{"compound": "Pd3Mn4Ti2", "space_group": "P4/nmm", "method": "DFT-r2SCAN", "formation enthalpy [eV per atom]": -0.39}
{"compound": "Ni4MnY", "space_group": "Cmmm", "method": "DFT-r2SCAN", "average volume per atom [A^3/atom]": 13.9}
{"compound": "TlBiSe2 (thallium bismuth selenide)", "space_group": "R-3m", "method": "HSEsol", "calculated smallest direct gap [eV]": 0.39, "theoretical density [g cm⁻³]": 8.19, "energy above the lowest-energy combination of other phases [meV per atom]": -47}
{"compound": "Os3TaSiB", "space_group": "P-62m", "method": "DFT-r2SCAN", "theoretical density [g cm⁻³]": 17.17, "energy above the lowest-energy combination of other phases [meV per atom]": 45, "E_coh per atom [eV per atom]": 7.65, "electronic DOS g(E_F) [per eV per atom]": 0.26}